Simulation summary

a mean-field microkinetic model on optB88-vdW//rev-vdW-DF2 (worse than guessing on published processes) gives thermal ALD of W on W(110) from WCl6, then chd (doses: 10 Pa for 2 s then 100 Pa for 10 s, with 5 s purges, chd: 1,3-cyclohexadiene) (remark: this model missed its lab check; no growth of W, with solid WCl3 favoured; that may be false, as this functional puts deposition too far uphill) a net per-cycle W growth at 200 °C of 0.00 atoms/nm² and a net per-cycle W growth at 300 °C of 0.00 atoms/nm².